First-principles data

Formula; System; Method; Remark; Result
cluster of 5 cobalt atoms on the bare La2O3(0001) surface, hexagonal polymorph; minimum-energy piled-up or vertical arrangement; r2SCAN+rVV10; -; "closest Co···Co contact within the cluster 2.23 angstrom; shortest distance to a surface O atom 1.86 angstrom; net Bader charge of the cluster 0.31 e; net spin magnetisation of the cluster by Hirshfeld partitioning 9.2 μB; E_adh (vs. isolated cluster at its as-adsorbed geometry, positive if bound) 5.38 eV"
a 3-atom Co cluster on bare monoclinic WO3(001); lowest heaped or upright form; r2SCAN+rVV10; an atom lies within the surface; "closest Co···Co contact within the cluster 2.30 angstrom; shortest distance to a surface O atom 1.94 angstrom; net Bader charge of the cluster 1.67 e; net spin magnetisation of the cluster by Hirshfeld partitioning 6.9 μB; E_adh (vs. isolated cluster at its as-adsorbed geometry, positive if bound) 6.04 eV"
cluster of 2 Co atoms on a MoTe2 monolayer; minimum-energy piled-up or vertical arrangement; r2SCAN+rVV10; an atom lies within the surface; "closest Co···Co contact within the cluster 2.66 angstrom; shortest distance to a surface Mo atom 2.26 angstrom; net Bader charge of the cluster 0.05 e; net spin magnetisation of the cluster by Hirshfeld partitioning 2.2 μB; E_adh (vs. isolated cluster at its as-adsorbed geometry, positive if bound) 4.52 eV"